1. chd adsorbed on Rh(111) precovered with 1.9 (EtCp) per nm², 1.57 nm² cell, chd: 1,3-cyclohexadiene: RPBE//rev-vdW-DF2 (remark: the same calculation in rev-vdW-DF2 missed its lab check on clean surfaces; the clean surface's cell may differ in width) change in adsorption energy from the clean surface (positive if weaker) 0.31 eV
2. CHOH adsorbed on Mo(110) precovered with 1.1 PhMe per nm², slab area 1.75 × 10⁻¹⁴ cm² per cell: rev-vdW-DF2 (remark: this method missed its lab check on clean surfaces; an adsorbed state may be short-lived; the clean surface's cell may differ in width) change in adsorption energy from the clean surface (positive if weaker) 0.12 eV
3. C2H5 adsorbed on Ir(111) precovered with 1.9 (Cp) per nm², 1.61 nm² cell: RPBE//rev-vdW-DF2 (remark: the same calculation in rev-vdW-DF2 missed its lab check on clean surfaces; the layer has a lower arrangement that the search missed; the clean surface's cell may differ in width) change in adsorption energy from the clean surface (positive if weaker) 0.10 eV
4. HCOOH on the methylcyclopentadienyl-modified Ru(0001) slab (initial MeCp surface density 1.9 per nm²), slab area 1.59 × 10⁻¹⁴ cm² per cell: RPBE//rev-vdW-DF2 (remark: the same calculation in rev-vdW-DF2 missed its lab check on clean surfaces; the clean surface's cell may differ in width) change in adsorption energy from the clean surface (positive if weaker) 0.16 eV